Calculated properties

Formula, Symmetry, Case, Theory, Remark, Result, experiment
WCr4Ga, F-43m, -, revTPSS, -, density of electronic states g(E) within roughly 0.4 eV on either side of the Fermi level 0.685 states/eV per atom, -
BiGaGe2Te5, R3m, "neutral native bismuth interstitial, 36 atoms per supercell", r2SCAN+rVV10, -, density of electronic states g(E) within roughly 0.4 eV on either side of the Fermi level 0.303 states/eV per atom, -
Cu2PdTi2Zn2, R-3m, -, DFT (r2SCAN), -, C13 73.14 GPa; C33 224.7 GPa; C44 43.13 GPa; largest local spin magnetic moment μ_spin 0.484 μB; Poisson's ratio (Voigt–Reuss–Hill average) 0.343; longitudinal wave speed c_L in a polycrystal 5.106 km s⁻¹, -
MgAg2GeSe4, I-4, "(100) surface, 11.9 Å film", HISS, doubtful: it includes the strain energy of another functional's geometry, E_surf 0.58 J m-2, -
ScAuSnS2Se, Cmcm, "(010) surface, 21.0 Å film", hybrid DFT (HSE06), -, calculated band gap 1.39 eV, -
Ga2In2S3Te, Fmm2, -, hybrid DFT (HSE06), -, calculated band gap 0.27 eV, -
CaLaMg2, Fm-3m, "neutral magnesium on the calcium site, 32 atoms per supercell", DFT-PBEsol, -, density of electronic states g(E) within roughly 0.4 eV on either side of the Fermi level 0.895 states/eV per atom, -
B2CrO6Zn, R-3, "neutral boron on the zinc site, 40 atoms per supercell", DFT (r2SCAN), -, density of electronic states g(E) within roughly 0.4 eV on either side of the Fermi level 0.180 states/eV per atom; spin polarization around the Fermi energy 99.99 %; M_tot per cell 9 μB; largest local spin magnetic moment μ_spin 2.299 μB, -
Ca4PoTe3, Pm-3m, -, WC, -, electron band mass 0.35 m_0, -
PtU, R-3m, -, mBEEF, -, net magnetization 0.23 μB/atom, "PtU (CrB type, Cmcm): saturation moment per atom 0.1 μB (approximate, magnetization)"
MnNiSTe, R3m, -, optPBE-vdW, -, density of electronic states g(E) within roughly 0.4 eV on either side of the Fermi level 0.571 states/eV per atom; spin polarization around the Fermi energy 30.97 %; largest local spin magnetic moment μ_spin 3.665 μB, -
As4BeMgSn2, I-4, "(100) slab, 14.4 Å thick layer", DFT-PBEsol, -, E_surf 0.77 J m-2, -
IMgSbSe2, C2/m, "(010) slab, 8.1 Å thick layer", r2SCAN+D3(BJ)-ATM+SOC, doubtful: it includes the strain energy of another functional's geometry, E_surf 0.44 J m-2, -
Al2Mg3Zn9, Immm, "(010) slab, 9.5 Å thick layer", HSE12s, doubtful, density of electronic states g(E) within roughly 0.2 eV on either side of the Fermi level 0.283 states/eV per atom, -
FrRbK2Br4, P2/m, -, PET-MAD-S 1.6 (machine-learned potential), -, B_0 12 GPa, -
La2PdPt, R-3m, "(11-20) slab, 6.3 Å thick layer", DFT-PBEsol, -, E_surf 1.12 J m-2, -
CuLi5O4, C2/m, "neutral lithium on the copper site, 40-atom supercell, referenced to the pure elements", DFT-PBEsol, -, E_f 1.06 eV, -
HfMoGa6, P4/mmm, -, hybrid DFT (HSE06), -, density of electronic states g(E) within roughly 0.4 eV on either side of the Fermi level 0.271 states/eV per atom, -
AuFe2Rh, I4/mmm, "(100) slab, 7.6 Å thick layer", DFT-PBEsol, -, E_surf 2.26 J m-2, -
HfSe, I41md, "iodine incorporated on the selenium sublattice, 1-in-18 replacement", SCAN+rVV10, doubtful: it includes the strain energy of another functional's geometry, substitution energy 3.16 eV, -
GaIn3N6Sc2, P3m1, "neutral gallium on the scandium site (site 1 of 2), 36-atom supercell, referenced to the pure elements", DFT (LDA), doubtful: it includes the strain energy of another functional's geometry, E_f 4.26 eV, -
CHf2O2Zr4, C2/m, -, DFT (r2SCAN), -, mean separation ⟨d⟩ between zirconium and its 3 closest neighbors 2.304 Å; mean separation ⟨d⟩ between hafnium and its 3 closest neighbors 2.269 Å, -
Ag4BaSb2, P42/mnm, "(001) slab, 11.2 Å thick layer", r2SCAN+SOC, -, density of electronic states g(E) within roughly 0.2 eV on either side of the Fermi level 0.216 states/eV per atom, -
Cl6CoTc, P-31m, "neutral hydrogen in an interstitial position, 24 atoms per supercell", r2SCAN+rVV10, -, largest local spin magnetic moment μ_spin 2.530 μB, -